NaLi2In6 in Immm; r2SCAN meta-GGA; ρλ product along the least favorable axis 46.9 ×10⁻¹⁶ Ω m²
Al3 N3 Ta4 Y2 in C2/c, no. 15; r2SCAN meta-GGA; ρλ product along the least favorable axis 28.3 ×10⁻¹⁶ Ω m²
Au6 Mg2 Sn1 in C2/m, no. 12; r2SCAN meta-GGA; ρλ product along the least favorable axis 15.8 ×10⁻¹⁶ Ω m²
Ga1 Ni2 Zn1 in P4/mmm, no. 123; r2SCAN meta-GGA; ρλ product along the least favorable axis 7.29 ×10⁻¹⁶ Ω m²
NdRh2Si2 in I4/mmm; r2SCAN meta-GGA; ρλ product along the least favorable axis 18.2 ×10⁻¹⁶ Ω m²
N4 Sc3 Zr2 in C2/m, no. 12; r2SCAN meta-GGA; ρλ product along the least favorable axis 29.4 ×10⁻¹⁶ Ω m²
Al4 La2 Pd3 Si1 in P-4m2, no. 115; r2SCAN meta-GGA; ρλ product along the least favorable axis 45.5 ×10⁻¹⁶ Ω m²
Mg3Ga4 in Immm; r2SCAN meta-GGA; ρλ product along the least favorable axis 12.6 ×10⁻¹⁶ Ω m²
Au1 Co1 Pa1 in Cmcm, no. 63; r2SCAN meta-GGA; ρλ product along the least favorable axis 53.3 ×10⁻¹⁶ Ω m²
Mn2 O6 Sr1 Y1 in Pmn2_1, no. 31; r²SCAN+U; ρλ product along the least favorable axis 40.6 ×10⁻¹⁶ Ω m²; spin polarization of the current 100 %
Mo2 Pd5 Pt5 in C2/m, no. 12; r2SCAN meta-GGA; ρλ product along the least favorable axis 19.4 ×10⁻¹⁶ Ω m²
La1 Mg1 Sn2 in I-42m, no. 121; r2SCAN meta-GGA; ρλ product along the least favorable axis 102 ×10⁻¹⁶ Ω m²
C1 Hf3 Ir1 in Cmcm, no. 63; r2SCAN meta-GGA; ρλ product along the least favorable axis 31.4 ×10⁻¹⁶ Ω m²
Ag4 Mg1 Sc1 in Cmmm, no. 65; r2SCAN meta-GGA; ρλ product along the least favorable axis 12.8 ×10⁻¹⁶ Ω m²
Hf1 In1 Sc6 in P4/mmm, no. 123; r2SCAN meta-GGA; ρλ product along the least favorable axis 28.8 ×10⁻¹⁶ Ω m²
ScNi3B2 in Imma; r2SCAN meta-GGA; ρλ product along the least favorable axis 18.9 ×10⁻¹⁶ Ω m²